First-principles data

SrCaAu2Ga2 (11-20) surface (space group P-3m1, #164), film thickness 6.8 Å by r2SCAN+SOC (remark: doubtful: it includes the strain energy of another functional's geometry) → E_surf 1.04 J m-2
HfSi2C3 (1 0 0) surface (space group Imm2, #44), film thickness 4.8 Å by r2SCAN+D3(BJ) → E_surf 2.51 J m-2
Pd2AgSn (space group Fm-3m), (110) surface, 4.5 Å film by MACE-MPA-0 (machine-learned potential) → E_surf 0.75 J m-2
VNbO4 (0 0 1) surface (space group I41/a, #88), film thickness 5.1 Å by r2SCAN+D3(BJ)-ATM (remark: doubtful: the cells may differ in a second way, such as a distortion that only some of them made, so their differences needn't come from the stated change) → E_surf 0.84 J m-2